Simulation summary

According to r²SCAN, a Mo(Nb) center in Cl9Cs5Nb2S4 (Immm) (site fraction 1/4) has a cell spin magnetic moment of 1 Bohr magnetons and a maximum spin magnetic moment on a single atom of 0.763 Bohr magnetons.

At the LDA level, a neutral Ca vacancy in Ca2Ir3AuGe4 (P-4m2) (40-atom cell) shows a D(E) averaged from about 0.4 eV below to about 0.4 eV above EF of 0.564 states/eV per atom.